* Nb2Ir3Co3 (P-4m2): DFT-PBEsol average volume per atom 13.2 Å³/atom
* ordered Ta0.5Nb0.5S1.5Se0.5 (P3m1): SCAN mean density of states in a window of roughly ±0.2 eV centred on E_F 0.831 states/eV per atom